* PbZn(OH)6 [R-3]: r2SCAN+rVV10 average volume per atom 8.7 Å³/atom
* Ni2FeSbO6 [R3]: r2SCAN+U bulk modulus 195 GPa
* MoIr [#141], nonmagnetic calculation: r2SCAN formation energy per atom -0.18 eV per atom
* ScInSe₃ [#107]: r2SCAN+rVV10 formation energy per atom -1.09 eV per atom